DFT results

Compound & Space group & Method & Result \\
\hline
La6Mg2CoRu & Fm-3m & r²SCAN & interband imaginary permittivity ε″ at 3 eV 12; interband imaginary permittivity ε″ at 5 eV 5.3 \\
ScPd6Ag & P4/mmm & r²SCAN & maximum ρλ over the transport axes 12.8 ×10⁻¹⁶ Ω m² \\
FeRhIr2 & I4/mmm & r²SCAN & nearest-neighbour Fe–Ir distance 2.68 Å; nearest-neighbour Rh–Ir distance 2.68 Å \\
Cs2KCu2F7 & I4/mmm & HSE06 & computed E_g^dir 3.84 eV \\
C2H8AgClN2O4 & P21/c & r2SCAN+rVV10 & elastic stiffness constant C46 -0.8 GPa \\
Na2TlMnI6 & R3 & r²SCAN & average spin moment per Mn atom including induced moments 4.05 μ_B \\
Mg8ZnGa2 & C2/m & r²SCAN & abs. cross section per particle volume (small sphere in water, 400–700 nm) 7.1 μm²/μm³; abs. cross section per particle volume (small sphere in water, 700–1350 nm) 2.5 μm²/μm³ \\
LaIrGa5 & P4/mmm & r²SCAN & maximum ρλ over the transport axes 26.6 ×10⁻¹⁶ Ω m² \\